We ran PBEsol on Hg3Sn (C2/m) and found that its ρ$_{calc}$ is 12.36 g cm⁻³, its mean nearest-neighbour distance is 3.036 Å, its cell length a is 5.688 Å, its unit-cell parameter b is 3.459 Å, its lattice constant c is 9.974 Å and its angle β between the conventional lattice vectors a and c is 99.29 degrees.
When CdHgTe2 (Cm) is calculated with r²SCAN, the ρ$_{calc}$ is 6.654 g cm⁻³, the mean nearest-neighbour distance is 2.841 Å, the cell length a is 8.032 Å, the unit-cell parameter b is 13.91 Å, the lattice constant c is 7.615 Å and the angle β between the conventional lattice vectors a and c is 90.00 degrees.
When MoV$_4$Si$_3$ (I4/mcm, tetragonal) is calculated with r²SCAN, the ρ$_{calc}$ is 6.013 g cm⁻³, the mean nearest-neighbour distance is 2.442 Å, the cell length a is 9.386 Å, the lattice constant c is 4.814 Å and the mean interatomic distance between molybdenum and its 6 nearest neighbouring atoms is 2.520 Å.
When Sc3Hf2ZrFeTe2 (Amm2) is calculated with PBE, the ρ$_{calc}$ is 7.771 g cm⁻³, the mean nearest-neighbour distance is 2.809 Å, the cell length a is 3.627 Å, the unit-cell parameter b is 13.34 Å, the lattice constant c is 7.900 Å and the mean interatomic distance between zirconium and its 2 nearest neighbouring atoms is 2.990 Å.